DFT results

Hf-Ni compound HfNi8 [I4/mmm, no. 139], (110)-oriented surface, 10.7 Å thick / HSE06 / density of states N(E) averaged over approximately E_F ± 0.2 eV: 0.263 states/eV per atom / degree of spin polarisation around E_F: -2.41 % / highest spin magnetic moment among all atomic sites: 0.864 μB
Sr-Ni-Cu compound SrNiCu2 [R3m, no. 160] / PET-OMat-S (machine-learned potential) (remark: without LO-TO splitting) / maximum zone-center phonon frequency (no LO-TO splitting): 247 cm^-1